When TiTaWPt [F-43m] is calculated with EAM (force field), the minimum optical phonon frequency ω_min at the Γ point (imaginary modes negative) is 127.0 1/cm. We ran DFT-PBEsol on rutile-type ZrO2 [P4_2/mnm] (+1% isotropic strain within the (001) plane) and found that its minimum optical phonon frequency ω_min at the Γ point (imaginary modes negative) is 121.4 1/cm, its isotropic average of the lattice thermal conductivity tensor at 300 K is 16.00 W m⁻¹ K⁻¹, its lattice thermal conductivity κ⊥ (normal to c) at 300 K is 13.72 W m⁻¹ K⁻¹, its κL,c(300 K) is 20.57 W m⁻¹ K⁻¹ and its mean phonon thermal conductivity κph at 300 K, excluding phonon-isotope scattering is 16.22 W m⁻¹ K⁻¹. Experiment gives unstrained ZrO2 (cubic fluorite, Fm-3m) a thermal conductivity of 2.09 W/(m K). Experiment gives unstrained ZrO2 (phase not stated) a thermal conductivity of 2 W/(m K) (typical value) and a thermal conductivity of 2 W/(m K) (ceramic, stabilised). When GaSc2YN [P4/mmm] is calculated with SevenNet-l3i5 (machine-learned potential), the minimum optical phonon frequency ω_min at the Γ point (imaginary modes negative) is 32.39 1/cm. We ran vdW-DF3-opt2 on CH4 [I-43m] (at p = 2 GPa) (remark: doubtful: the pseudopotential, basis or grid may have caused an error) and found that its minimum optical phonon frequency ω_min at the Γ point (imaginary modes negative) is 247.0 1/cm.